With HSE06+D3(BJ), we obtain for a Bi substitutional on Se (site 2 of 3) in ordered GaTe₀.₅Se₀.₃₇₅S₀.₁₂₅ in P1 (substitution level 1/6) a calculated largest gap near EF of 0.656 eV and a calculated HOMO-LUMO gap of 0.000 eV. Calculations on a Ti substitutional on Sn in stannite Cu₂ZnSnS₄ (substitution level 1/5) with GW (G0W0 from r2SCAN) yield a calculated largest gap near EF of 0.995 eV and a calculated HOMO-LUMO gap of 0.995 eV. With DSH, we obtain for AuGaSe2 in Cc a calculated largest gap near EF of 1.960 eV and a calculated HOMO-LUMO gap of 1.960 eV. Calculations on the neutral Cl vacancy in Na₃MoCl₆ in P3̄1c (simulation box of 40 atoms) with HSE06 yield a calculated largest gap near EF of 2.178 eV, a calculated HOMO-LUMO gap of 2.178 eV, a net spin magnetic moment per cell of 13 Bohr magnetons and a largest on-site spin moment of 2.865 Bohr magnetons. With DSH, we obtain for an As substitutional on Mg in MgSiO₃ ilmenite (substitution level 1/8) a calculated largest gap near EF of 4.170 eV, a calculated HOMO-LUMO gap of 0.000 eV, a net spin magnetic moment per cell of 1 Bohr magnetons and a largest on-site spin moment of 0.414 Bohr magnetons. In experiments on undoped MgSiO3 (enstatite, Pbca), the band gap is 8.8 eV (300 K, normal-incidence specular reflectance). Calculations on Ba substituting for Cs in CsHF in C2/m (1 in 8) with r2SCAN yield a calculated largest gap near EF of 4.577 eV and a calculated HOMO-LUMO gap of 0.083 eV. With PBE0, we obtain for 3C-GaP a calculated largest gap near EF of 3.061 eV and a calculated HOMO-LUMO gap of 3.061 eV. When it is measured, the band gap is 2.24 eV (300 K). Calculations on an Ir substitutional on Si (site 5 of 5) in SiC in P3m1 (substitution level 1/20) with DD-PBE0 (remark: doubtful) yield a calculated largest gap near EF of 0.686 eV, a net spin magnetic moment per cell of 1 Bohr magnetons and a largest on-site spin moment of 0.470 Bohr magnetons. As measured, undoped SiC (6H, P63mc) has a band gap of 3.02 eV (298 K).